formula  space group  system  theory  remark  initial-state Cd 3d core-level binding energy shift relative to the pristine crystal, averaged over 3 atoms at 2.9 Å from the defect center (lower value of 2 inequivalent site types at that distance) [eV]  initial-state Cd 3d core-level binding energy shift relative to the pristine crystal for an atom 2.9 Å from the defect center (higher value of 2 inequivalent site types at that distance) [eV]  initial-state Te 3d BE shift vs. the perfect crystal (avg. of 3 atoms, 4.4 Å from defect center) [eV]  initial-state Te 3d BE shift vs. the perfect crystal (avg. of 4 atoms, 4.6 Å from defect center) [eV]  initial-state Te 3d BE shift vs. the perfect crystal (avg. of 3 atoms, 5.0 Å from defect center) [eV]
zinc-blende CdTe  F-43m  H(i)-As(Te), charge 0  r2SCAN  such values missed their lab check, which had only other elements  -0.17  0.37  0.13  -0.03  -0.09